Computed values

## NiReAsO7 (P-3)
r2SCAN+U+rVV10 results
formation energy: -1.55 eV/atom

## CsBa2La18Cu32Au6 (R-3m, No. 166)
r²SCAN results
formation energy: -0.29 eV/atom

## In2Si2O5 (Fm-3m, No. 225)
r²SCAN results
formation energy: -2.30 eV/atom

## hafnium silicon selenide (P-3m1, No. 164)
r2SCAN+rVV10 results
formation energy: -0.85 eV/atom

## Li3IrPt4 (P3m1, No. 156)
r2SCAN+rVV10 results
formation energy: -0.33 eV/atom

## ordered Ge0.75Si0.25 (P-4m2, No. 115)
r2SCAN+rVV10 results
formation energy: 0.01 eV/atom

## LiBaAl3N4 (I41/a)
r2SCAN+rVV10 results
formation energy: -1.35 eV/atom

## CdIn2O4 (Pnma)
LDA results
formation energy: -1.65 eV/atom

## SrIrZn (Cmcm, No. 63)
r²SCAN results
formation energy: -0.31 eV/atom

## CoNi2 (P-3m1, No. 164)
r²SCAN results
formation energy: 0.00 eV/atom

## La5Ni3Ga2Si3BrF (R3m, No. 160)
r²SCAN results
formation energy: -1.21 eV/atom

## GdNi3Co4O12 (Im-3, No. 204)
r²SCAN results
formation energy: -1.51 eV/atom

## NiTi11O24 (Immm, No. 71)
r2SCANh results
formation energy: -3.12 eV/atom

## MgCd2P2 (P-3m1, No. 164)
r2SCAN+rVV10 results
formation energy: -0.31 eV/atom

## La3O4 (R-3m, No. 166)
r²SCAN results
formation energy: -3.43 eV/atom

## BaYCuS3 (Cmcm, No. 63)
r²SCAN results
formation energy: -1.99 eV/atom

## ordered Cs0.5Li0.5BC7 (P-6m2, No. 187)
r²SCAN results
formation energy: -0.12 eV/atom

## YAu3Zn2 (P-3m1, No. 164)
PBEsol results
formation energy: -0.54 eV/atom

## In2P2O7 (P2_1/c, No. 14)
r2SCAN+rVV10 results
formation energy: -2.16 eV/atom

## hafnium metal (Amm2, No. 38)
r²SCAN results
formation energy: 0.21 eV/atom

## cobalt diboride (Pmmn, No. 59)
r²SCAN results
formation energy: -0.05 eV/atom

## Rb2BaPt2(CN)8 (P4/mmm, No. 123)
HSE06 results
formation energy: -0.23 eV/atom

## Ta2N3 (P-4m2)
r2SCAN-L results
formation energy: -1.18 eV/atom

## Nb16Sn5C12 (P-6m2, No. 187)
r2SCAN+rVV10 results
formation energy: -0.58 eV/atom

## antiperovskite Co3SnC (Pm-3m)
r²SCAN results
formation energy: 0.15 eV/atom

## MnTi4GeO12 (Cmmm, No. 65)
r2SCAN+U results
formation energy: -2.80 eV/atom

## YAl3Te6 (P-31c)
r2SCAN+rVV10 results
formation energy: -0.79 eV/atom

## Ca4YSbTe4 (I4/m, No. 87)
r2SCAN+rVV10 results
formation energy: -1.78 eV/atom

## CsLuO2 (I-42d, No. 122)
r²SCAN results
formation energy: -2.85 eV/atom

## potassium pyrosulphate (C2/c, No. 15)
r²SCAN results
formation energy: -1.81 eV/atom
observed: formation enthalpy = -1986.6 kJ/mol (298 K)

## Ba4RuO5 (Immm)
r²SCAN results
formation energy: -2.41 eV/atom

## Sr3AsN (Pnma, No. 62)
r²SCAN results
formation energy: -1.10 eV/atom